Task: estimate the rev-vdW-DF2 result for O₄SeTe in P1̄ (remark: doubtful).
Answer: mean electron mass 1.66 electron masses

Q: What does GGA-PBEsol give for AuLa₄Pt₃ in Pmm2?
A: The density of states within about 0.2 eV of the Fermi level is 0.769 states/eV per atom.

Task: estimate the PET-OMAD-S (machine-learned potential) result for Ga₂MoNb₂ in P4/mbm.
Answer: shear modulus (Hill average) 84.62 GPa, Young's modulus (Hill average) 219.5 GPa, elastic constant C11 251.7 GPa, elastic constant C12 186.9 GPa, elastic constant C13 120.3 GPa and elastic constant C33 266.4 GPa

Task: estimate the HSE03 result for Ba₃GaIn₂Mg₃ in P6̄2m (+3% (112̄0) biaxial strain).
Answer: volume 34.1 Å³ per atom

Q: What does GGA-PBEsol give for As₃PSn₄ in Pm3̄m?
A: The bulk modulus is 76 GPa.

Q: What does HSE give for AlPRb in C2/m (+1.6% [010] uniaxial strain)?
A: The lattice constant a is 10.67 Å, the lattice constant b is 4.019 Å, the lattice constant c is 8.449 Å, the density is 3.027 g/cm³, the mean distance to the nearest neighbour is 2.702 Å and the shortest distance from Rb to its first shell of neighbours is 3.194 Å.

Q: What does r²SCAN give for CsHMoN₂O₉ in P2₁/c?
A: The mean distance from the N site to its 4 nearest neighbours is 1.521 Å.

Q: What does PET-MAD-S 1.6 (machine-learned potential) give for Al₄As₆BSb in P3m1?
A: The volume is 22.9 Å³ per atom.